Simulation summary

Q: What does vdW-DF-cx give for Cr2Ir3Zn (P4/mmm)?
A: The mean density of states in a window of roughly ±0.2 eV centred on E_F is 0.767 states/eV per atom.

Task: estimate the LDA result for Pd₂Se (#194).
Answer: mean density of states in a window of roughly ±0.2 eV centred on E_F 0.571 states/eV per atom

Q: What does OFR2 give for PdNi₂PtLa₄ (#25)?
A: The mean density of states in a window of roughly ±0.2 eV centred on E_F is 0.824 states/eV per atom.

Task: estimate the PBEsol result for Pt₃Pd₃Nb₂ (#47).
Answer: mean density of states in a window of roughly ±0.2 eV centred on E_F 0.468 states/eV per atom

Q: What does LDA give for Mn3Si (Fm-3m) (+0.5% biaxial strain in the (001) plane)?
A: The mean density of states in a window of roughly ±0.2 eV centred on E_F is 1.233 states/eV per atom, the average v_F is 1.688 10⁵ m/s, the electron spin polarization in an energy window around E_F is 52.26 % and the largest local spin magnetic moment μ_spin is 1.787 Bohr magnetons.
In experiments on unstrained Mn3Si (Heusler type, Fm-3m), the ordered moment is 0.2 μB (for Mn, Mn II site, approximate).

Q: What does MVS give for YRh2GaPb (P4/nmm)?
A: The mean density of states in a window of roughly ±0.2 eV centred on E_F is 0.588 states/eV per atom.

Q: What does rev-vdW-DF2 give for SnNbSe₄ (#12)?
A: The mean density of states in a window of roughly ±0.2 eV centred on E_F is 0.435 states/eV per atom.

Q: What does BEEF-vdW give for Co₆Ru (#12)?
A: The mean density of states in a window of roughly ±0.2 eV centred on E_F is 1.466 states/eV per atom, the electron spin polarization in an energy window around E_F is -29.86 % and the largest local spin magnetic moment μ_spin is 1.626 Bohr magnetons.

Task: estimate the PBEsol+SOC result for MnFe2Ni (P4/mmm) (remark: doubtful).
Answer: mean density of states in a window of roughly ±0.2 eV centred on E_F 1.087 states/eV per atom, largest local spin magnetic moment μ_spin 1.811 Bohr magnetons and maximum magnitude of the site-projected orbital moment 0.044 Bohr magnetons

Q: What does LAK give for Ni₂LaAsN (#63)?
A: The mean density of states in a window of roughly ±0.2 eV centred on E_F is 0.646 states/eV per atom.

Task: estimate the optB88-vdW result for Ni₃RuSi₂ (#187).
Answer: mean density of states in a window of roughly ±0.2 eV centred on E_F 0.588 states/eV per atom

Task: estimate the PBEsol result for GaSn₂Ti₃Zr₃ (#189).
Answer: mean density of states in a window of roughly ±0.2 eV centred on E_F 0.838 states/eV per atom, polycrystalline shear modulus in the Voigt-Reuss-Hill approximation 67.40 GPa, VRH-averaged elastic modulus E 170.7 GPa, C11 212.3 GPa, C12 74.98 GPa and C13 92.28 GPa

Task: estimate the HSE06 result for NbV4Ni (F-43m).
Answer: mean density of states in a window of roughly ±0.2 eV centred on E_F 1.025 states/eV per atom

Task: estimate the BEEF-vdW result for Ni₂CaSb₂ (#139).
Answer: mean density of states in a window of roughly ±0.2 eV centred on E_F 0.506 states/eV per atom

Q: What does r²SCAN give for Y2Ir6B (Fm-3m) (-2% biaxial strain in the (001) plane)?
A: The mean density of states in a window of roughly ±0.2 eV centred on E_F is 0.421 states/eV per atom and the half-trace of the in-plane stress tensor (compression negative) is -9.042 GPa.

Task: estimate the AM05 result for AgCuPt₂Mn₄ (#21).
Answer: mean density of states in a window of roughly ±0.2 eV centred on E_F 0.426 states/eV per atom, electron spin polarization in an energy window around E_F 0.68 % and largest local spin magnetic moment μ_spin 3.404 Bohr magnetons